DFT results

formula & space group & functional & small-sphere absorption in water over the 400–700 nm range [μm²/μm³] & small-sphere absorption in water over the 700–1350 nm range [μm²/μm³] \\
\hline
Sr$_8$Pd$_3$Pt$_2$ intermetallic & Cmmm & r2SCAN & 38 & 6.0 \\
Y$_2$Zn$_5$Al$_3$ intermetallic & P$\bar{4}$m2 & r2SCAN & 13 & 5.1 \\
Rh2Ge & Pnma & r2SCAN & 15 & 3.8 \\
TaRh$_2$Cu intermetallic & Fm$\bar{3}$m & r2SCAN & 9.6 & 4.0 \\